Crystal  Space group  Theory  Shear modulus μ [GPa]  Young's modulus [GPa]
Be4SiN4  P-43m  r2SCAN  232  532